DFT results

crystal	symmetry	system	theory	remark	result
pristine Ni(111)	-	ordered monolayer of the sulfonic acid C8H18O3S (R-SO3H → RSO3* + ½ H2, R = octyl), 3.85 molecules per square nanometre, with 1 in the computational cell	r²SCAN+rVV10 on rev-vdW-DF2 geometries	not checked against measurements; uncertain by about 0.2 μB	spin moment of the ferromagnetic slab after coating minus that before 0.2 μB per molecule
rearranged configuration of F- and NH-bearing amorphous Si3N4	-	one impact of a neutral 35 eV Ar atom, perpendicular incidence, target point 0.1 Å from the highest Si, line 0.69 Å from F lying 0.6 Å above the top and 0.10 Å from Si lying 0.8 Å below the top, substrate at 0 K, depth zero at the host's highest atom and negative above it	r²SCAN molecular dynamics	the total energy wasn't well conserved; one trajectory, not a mean; a learned potential made the glass	kinetic energy of the impinging particle at a simulation time of 33.1 fs 7.22 eV; kinetic energy of the impinging particle at a simulation time of 48.8 fs 2.02 eV; kinetic energy of the impinging particle at a simulation time of 84.1 fs 3.24 eV; kinetic energy of the impinging particle at a simulation time of 99.6 fs 3.34 eV; kinetic energy of the impinging particle at a simulation time of 115.3 fs 3.46 eV; kinetic energy of the impinging particle at a simulation time of 145.9 fs 3.51 eV
(10-10) surface of GaN, capped with one OH per top-layer Ga and one H per top-layer N, after uptake of 4.1 HCl per nm²	-	0.99 nm² slab cell	r²SCAN+rVV10	a rebuilt layer, which a real surface needn't reach	valence-band maximum (VBM) of the upper half-slab on the absolute vacuum scale -7.86 eV; local LUMO energy in the slab's upper half (vacuum level as zero) -4.88 eV
the reactant complex of the gas-phase abstraction Ir(EtCp)(CO)2 + NH2 → Ir(cyclo[C(CHCH3)CHCHCHCH])(CO)2 + NH3	-	doublet	ωB97X-D3(BJ)	-	S − ΣS(free reactants) at 298 K, 1 bar -123.9 J/(mol K); r(Ir–N) for the extra bond linking the two reactants 3.17 Å; Mayer bond order for the additional inter-reactant Ir-N bond 0.13; Hirshfeld charge of the first reactant fragment 0.05 e; fragment spin population of reactant 1 0.10
Mo2C	Pbcn	Mn migration by the vacancy mechanism, on Mo's site, paired with a vacancy of Mo, axes a < c < b, rich limits set by the pure elements or spontaneous vacancies, ignoring other compounds	r2SCAN meta-GGA	this method missed its lab check; a lower path may be missing; diffusion in real samples may be far faster	Mo-rich activation energy for diffusion via equilibrium vacancies 4.95 eV; C-rich activation energy for diffusion via equilibrium vacancies 4.69 eV
Ga3AlP4	No. 215	Ga-site As, alloy with ordered site occupancies	r2SCAN meta-GGA	-	As–P nearest-neighbour bond length for charge 0 2.50 Å; off-center displacement of As (charge state 0) 0.01 Å
amorphous mixed oxide of indium, gallium and zinc in the atomic proportions 5:1:6	-	Zn atom (bonded to 4 O; 3.70 Å from the defect) at an O vacancy (charge +2; the missing O was bonded to 2 In and 1 Ga; nearest metals Ga at 1.8 Å, In at 2.4 Å, In at 2.6 Å, Zn at 3.2 Å and In at 3.5 Å)	LAK on r²SCAN geometries	such values missed their lab check; a learned potential made the glass	nuclear quadrupole coupling constant C_Q of ⁶⁷Zn 20.1 MHz
amorphous mixed oxide of indium, gallium and zinc in the atomic proportions 1:3:6	-	Zn atom (bonded to 4 O at 1.92 to 2.04 Å), no defects, quench #5	r2SCAN meta-GGA	such values missed their lab check; a learned potential made the glass	nuclear quadrupole coupling constant C_Q of ⁶⁷Zn 21.6 MHz; EFG tensor asymmetry 0.56
SiO2 on (001) silicon under 1.5% in-plane biaxial compression	-	Si atom (bonded to 1 H at 1.47 Å, 1 O at 1.65 Å and 2 Si at 2.28 to 2.31 Å; bonded to the added O; 1.2 Å into the Si from the interface) at interstitial O (charge 0; 0.1 Å into the Si from the interface) in a stack	HSE06 hybrid DFT	one small model of the interface	ground-state IAO charge of Si 0.71 e
otherwise H-covered Si(110)	-	reaction Si3H8(g) → Si2H5* + SiH3* (dissociative adsorption) at two top atoms that face each other across a trough (bare Si and bare Si), 1.25 nm² cell	HSE06-D3(BJ)//r²SCAN+rVV10	not checked against measurements	adsorption energy prior to reaction, negative for binding -0.62 eV; energy change on going from the separated reactants to the product -2.82 eV
alpha-Al2O3	-	Al-site Zn adjacent to Al-site Mg, charge +1, spin 3/2, about C1 symmetry, nucleus: O with 2 Al at 1.85 to 1.93 Å, 1 Mg at 1.95 Å and 1 Zn at 1.98 Å, 4.2 Å from the atom with the most spin	r²SCAN on HSE06 geometries	-	CQ(¹⁷O) -5.37 MHz; atomic spin population (Voronoi partitioning) 0.301 electrons
(001)-oriented silicon strained −3.0% in plane, with its 2×1 surface capped by hydrogen	-	neutral N atom on Si's site, A_cell = 2.22 nm²	r²SCAN+rVV10	includes a rearrangement of the surface; its k-points omit Γ, so the gap may be too wide	highest occupied level of the slab (with N in the third atomic layer (between the dimer rows), relative to vacuum) -4.89 eV; lowest unoccupied level of the slab (with N in the third atomic layer (between the dimer rows), relative to vacuum) -4.03 eV; highest occupied level of the slab (with N in the third atomic layer (under a dimer row), relative to vacuum) -4.86 eV
phosphorus diffusion in bulk face-centered cubic iridium	-	-	r2SCAN meta-GGA	this method missed its lab check	Em of the substitutional P–Ir vacancy pair 1.55 eV
a 6-atom Re cluster on bare θ-TaN(0001), ending in Ta	-	lowest form found, unreacted with the surface	r²SCAN+rVV10	this method missed its lab check; a larger cell may hold a lower, longer shape; the program warned about an electronic state; the slab's magnetism may be an artefact	energy released per atom when isolated adatoms aggregate into the cluster (positive if exothermic) 0.21 eV; energy to remove one atom from the cluster as an isolated adatom 0.39 eV; E_form per atom (vs. bulk metal) 0.81 eV; cluster binding energy per atom with respect to atoms in vacuum (> 0 if bound) 7.15 eV; energy to split into supported clusters of 4 and 2 atoms 0.63 eV; energy to split into supported clusters of 3 and 3 atoms 0.91 eV
second transition state in the aqueous cleavage of the Si-N bond of Si(SiH3)(NH2)2-NHSiH3 (a cluster model of silicon-rich nitride) by HF with H3O⁺	-	3 further explicit waters, etchant at 1 mol/L, its parts already together, associative path; at this point: 2 H transfers	ωB97M-V/SMD//B3LYP-D4	-	Wiberg bond index of the Si–N bond to the leaving group 0.84; IAO atomic charge at the Si centre 1.35 e; charge of the departing N atom in the intrinsic atomic orbital basis -1.16 e
gas-phase silyl group transfer between SiF4 and SiH2Cl2 producing SiHCl2SiF3 and HF	-	-	ωB97M-V//ωB97X-D3(BJ)	-	Eckart tunneling correction factor for the highest transition state at 100 °C 2.6; Eckart tunneling correction factor for the highest transition state at 200 °C 1.7; Eckart tunneling correction factor for the highest transition state at 300 °C 1.4; Eckart tunneling correction factor for the highest transition state at 400 °C 1.3
a-In-Ga-O (cation ratio In:Ga = 1:2)	-	O atom (bonded to 2 In and 1 Ga; 3.76 Å from the defect) (the lower in coupling of 2 such) at interstitial H (charge +1; as a hydroxyl; nearest metals Ga at 2.2 Å, Ga at 2.4 Å, Ga at 2.5 Å, In at 2.9 Å and Ga at 3.3 Å)	r2SCAN meta-GGA	such values missed their lab check; a learned potential made the glass	¹⁷O NMR quadrupolar coupling parameter C_Q 4.82 MHz; EFG tensor asymmetry 0.54
amorphous mixed oxide of indium, gallium and zinc in the atomic proportions 3:1:2	-	O atom (bonded to 1 In, 1 Ga and 1 Zn; 2.93 Å from the defect) at an O vacancy holding one H (charge +1; as H on metal; the missing O was bonded to 1 In and 2 Zn; nearest metals Zn at 1.9 Å, Zn at 2.0 Å, In at 2.1 Å, In at 3.3 Å and Ga at 3.4 Å)	r2SCAN meta-GGA	not checked against measurements; a learned potential made the glass; without the cell's charged background, about 0.2 eV higher per unit of positive charge; with the core hole its sign may differ	initial-state oxygen 1s core-electron binding energy minus its mean value in the film without defects 0.16 eV; initial-state contribution to the O 1s binding energy shift, referenced to the same atom with no defect present 0.22 eV
bulk solid NiO	Fm-3m	etch reaction NiO(s) + 2 HCl(g) + PMe3(g) → NiCl2(PMe3)(g) + H2O(g)	RPBE//r²SCAN+rVV10	only r2SCAN+rVV10 has a lab check's verdict; a structure isn't fully relaxed; another spin state is close in energy	overall reaction energy per atom removed -1.75 eV
Zn-doped rutile TiO2 (1 Zn on Ti sites and 1 on interstitial sites per 16 f.u.)	-	lowest-energy configuration found, relaxed to zero stress, space group Cm, parent rutile axes with a ≤ b	r²SCAN+rVV10	this method missed its lab check; the rutile cell can't hold a distortion that may lower it; undoped rutile TiO2 comes out much too soft	soft phonon frequency for polarization along a 132 cm^-1; soft phonon frequency for polarization along b 72 cm^-1; ω_soft (E ∥ c) 88 cm^-1; proportion of the ionic dielectric response along a arising from the soft phonon 0.12; Δε_soft/ε_ion along b 0.14; soft-mode fraction of the ionic dielectric constant along c 0.14
hydroxylated α-cristobalite SiO2(101) (single silanols, 4.9 OH/nm²)	-	reaction Zr-O-H* + GaMe3 → Zr-O-GaMe2* + CH4 (next cycle's ligand exchange; following O-H* + ZrCl4 → O-ZrCl3* + HCl and then O-ZrCl3* + H2O → O-ZrCl2(OH)* + HCl and then O-ZrCl2(OH)* + H2O → O-ZrCl(OH)2* + HCl and then O-ZrCl(OH)2* + H2O → O-Zr(OH)3* + HCl; the grafted Zr is bonded to one O and one OH of the surface), A_cell = 1.63 nm²	transition-state theory on rev-vdW-DF2//r²SCAN+rVV10	r2SCAN+rVV10 missed its lab check on barriers	base-10 logarithm of the forward reaction rate (s⁻¹ per vacant site) for the gaseous reactant at 1 Torr and 100 °C 0.5; base-10 logarithm of the forward reaction rate (s⁻¹ per vacant site) for the gaseous reactant at 1 Torr and 200 °C 0.3; base-10 logarithm of the forward reaction rate (s⁻¹ per vacant site) for the gaseous reactant at 1 Torr and 300 °C 0.2; base-10 logarithm of the forward reaction rate (s⁻¹ per vacant site) for the gaseous reactant at 1 Torr and 400 °C 0.1; base-10 log of the elementary-step rate constant, in s⁻¹, from the adsorbed initial state at 100 °C 4.2; base-10 log of the elementary-step rate constant, in s⁻¹, from the adsorbed initial state at 200 °C 6.0
outward F diffusion at ZrSi2(021) (Si-terminated)	-	a, b, c with c < a < b, 4.9 atoms of F per nm² adsorbed (3 per cell), weakest-bound atom's move from its most favourable site 2.58–5.16 Å below the surface to its most favourable site at most 2.58 Å below, the others remaining on the surface	r²SCAN+rVV10 on rescaled rev-vdW-DF2 geometries	not checked against measurements; the saddle leads to a state with another adatom moved	Ea (overall, without ZPE) 0.59 eV
a single Zn adatom at an A step (with a square microfacet) of Cu(111)	-	-	transition-state theory on RPBE with r²SCAN+rVV10's prefactor	the same calculation in r2SCAN+rVV10 missed its lab check on barriers; only a scale, as the barrier is under 3 kT	jump rate per path over the step edge to the lower terrace at 400 °C 1.6e+11 s⁻¹
a-Ga-Zn-O (cation ratio Ga:Zn = 1:1)	-	O atom (bonded to 1 Ga and 3 Zn at 1.82 to 2.25 Å), no defects, quench #7	HSE06 on r²SCAN geometries	such values missed their lab check; a learned potential made the glass	¹⁷O NMR quadrupolar coupling parameter C_Q -3.67 MHz
a-In-Zn-O (cation ratio In:Zn = 1:2)	-	O atom (bonded to 1 In and 3 Zn; 3.19 Å from the defect) at interstitial H (charge -1; as a hydroxyl; nearest metals Zn at 2.4 Å, Zn at 2.5 Å, In at 2.9 Å, Zn at 3.0 Å and In at 3.1 Å)	HSE06 on r²SCAN geometries	such values missed their lab check; a learned potential made the glass; it may ionize in a larger cell; metals trap two of the electrons, and in HSE06 such forms are almost never as stable as charge +1; includes a lasting rearrangement of the glass	¹⁷O NMR quadrupolar coupling parameter C_Q -2.71 MHz
m-HfO2	-	O vacancy adjacent to Hf-site Sr, charge +1, spin 1/2, on the O site with 3 Hf at a mean 2.08 Å, about C1 symmetry, nucleus: Hf with 7 O at 2.02 to 2.26 Å, 4.19 Å from the atom with the most spin	HSE06 hybrid DFT	this charge is never the stable one; the isotropic part lacks core polarization	¹⁷⁷Hf Fermi contact hyperfine interaction 1.95 MHz; axial part (A∥ − A_iso)/2 of the ¹⁷⁷Hf hyperfine tensor 1.13 MHz
(001)-oriented polar orthorhombic Hf0.5Zr0.5O2 (space group Pca2_1) between short-circuited (110)-oriented molybdenum electrodes	-	8 cation planes thick, ordered alloy, bcc Mo strained to fit the film, abrupt single-domain model, polarization counted from cubic fluorite, with Mg in place of all the outermost cations and 1 O removed for each outermost cation at its top interface, polarized away from the top interface	RPBE on r²SCAN+rVV10 geometries	not checked against measurements; the film became distorted at an interface	top-interface n-type SBH change from its stoichiometric value 0.94 eV
Ta2C	No. 164	Be at an interstitial site	PBEsol on r²SCAN geometries	not checked against measurements	dissolution energy of Be, referenced to bulk Be 1.62 eV
bare W(100) surface	-	one impact of a neutral 15 eV He atom, perpendicular impact, aimed 1.18 Å laterally from a surface W atom at the very top and 1.37 Å from a deeper W atom 1.5 Å beneath the top, 0 K slab	r²SCAN molecular dynamics	one trajectory, not a mean	final kinetic energy of the remaining atoms after 621 fs 2.59 eV; change in potential energy ΔU at the end of the trajectory, t = 621 fs 9.09 eV; energy lost to the surrounding solid (modeled as damping) by the end of the simulation at 621 fs 3.44 eV
GaP	-	Ga vacancy adjacent to P-site Te, charge +1, spin 3/2, about C3v symmetry, nucleus: P with 3 Ga at 2.35 to 2.37 Å, with the most spin, mean of 3 alike	r²SCAN on HSE06 geometries	the ground state is unsure; the isotropic part lacks core polarization	isotropic hfcc a(³¹P) 132 MHz; axial hyperfine parameter b of phosphorus-31 (with A∥ = a + 2b) 66.7 MHz
intermediate in the aqueous cleavage of the Si-O bond of Si(OH)2-O in the ring Si(OH)2O(Si(OH)2O) (a cluster model of strained SiO2) by HF with H3O⁺	-	3 further explicit waters, etchant at 1 mol/L, its parts already together, associative path; at this point: adduct	B3LYP-D4/C-PCM	-	distance between the central Si and the leaving O 1.792 Å; length of the new Si-F bond 1.667 Å; bond angle between the newly attached and departing groups 88 degrees
Al(N(CH3)2)(iPr-amd) adsorbed on Al/Cu-terminated θ-CuAl2(101)	-	iPr-amd: N,N'-diisopropylacetamidinate	RPBE//rev-vdW-DF2	the same calculation in rev-vdW-DF2 missed its lab check	formation energy w.r.t. Al(s) + CH4(g) + NH3(g) + H2(g) 9.25 eV